Simulation summary

At the PBEsol level, Cu2CoSnS4 (space group Fmm2) (+2% biaxial strain in the (001) plane) shows a calculated band gap of 0.00 eV.
At the GW (G0W0@PBE) level, SnF4 (space group I4/mmm) shows a calculated band gap of 6.50 eV.
According to vdW-DF2, Sc3YAl2N6 (space group Pmm2) has a calculated band gap of 0.60 eV.
According to HSE06, trigonal ScCu2AlO4 (space group No. 164) has a calculated band gap of 3.44 eV.
At the LDA level, trigonal WTaS3Te (space group No. 156) shows a calculated band gap of 0.00 eV.
According to rSCAN, monoclinic TiWGe2Si2 (space group No. 5) has a calculated band gap of 0.00 eV.
According to GW (G0W0@PBE), perovskite-type rubidium niobate (space group No. 38) has a calculated band gap of 3.52 eV.
At the PBEsol level, HgMnAl4Se8 (space group F-43m) (remark: not the ground state) shows a calculated band gap of 0.61 eV.
According to GW (G0W0@PBE), cubic perovskite calcium stannate (space group No. 221) has a calculated band gap of 3.98 eV. When CaSnO3 (orthorhombic perovskite, Pnma) is measured, the band gap is 4.4 eV.
At the HSE06 level, wurtzite AlN (space group P63mc) (+3.6% shear strain between [0001] and [1-100]) shows a calculated band gap of 5.33 eV. In the lab, unstrained AlN (2H, P63mc) shows a band gap of 6.2 eV (direct).
At the PBE0 level, rock-salt cesium fluoride shows a calculated band gap of 7.98 eV. When CsF (Fm-3m) is measured, the band gap is 9.8 eV (rock salt, mostly low-temperature values).
According to HSE06, rhombohedral LaY2ScO6 (space group No. 146) has a calculated band gap of 5.89 eV.
According to RPBE, cubic perovskite strontium titanate (-1.5% biaxial strain parallel to (111)) has a calculated band gap of 1.93 eV. Experimentally, unstrained SrTiO3 (cubic perovskite, Pm-3m) has a band gap of 3.2 eV.
At the PBEsol level, orthorhombic LiCuI2 (space group No. 31) shows a calculated band gap of 1.96 eV.
At the PBE level, trigonal InGaAlP3 (space group No. 156) ((10-10)-plane biaxial strain: +2%, cell clamped out of plane) shows a calculated band gap of 1.04 eV.
At the PBEsol level, Zr2MoRu3Si3 (space group Amm2) (+0.75% biaxial strain in the (001) plane) shows a calculated band gap of 0.00 eV.